DFT results

Compound, Symmetry, Functional, Calculated energy band gap [eV]
TlSO3Cl, P-3m1, HSE, 5.6
CrF4Tl, No. 123, HSE, 4.7